Computed values

Cs₄O (I4₁/amd), (110) facet; r2SCAN+rVV10; WF 1.66 eV